Calculated properties

r2SCAN on HSE06 geometries run on bixbyite In2O3 (Ia-3), Ga on In's site next to Ga on In's site, charge +1, spin 1/2, on the In site with 6 O at a mean 2.18 Å and the In site with 6 O at a mean 2.19 Å, about C1 symmetry, nucleus: In with 6 O at 2.09 to 2.32 Å, 4.85 Å from the atom with the most spin finished: CQ(¹¹⁵In) = -188 MHz, net unpaired spin inside the atomic Voronoi polyhedron = 0.000 electrons
DD-PBE0 on HSE06 geometries run on m-HfO2, defect pair of an indium dopant on a hafnium site and a zirconium dopant on a hafnium site, charge 0, spin 1/2, about C1 symmetry, nucleus: In with 7 O at 2.09 to 2.49 Å, part of the defect, 2.49 Å from the atom with the most spin finished: CQ(¹¹⁵In) = 164 MHz, net unpaired spin inside the atomic Voronoi polyhedron = 0.001 electrons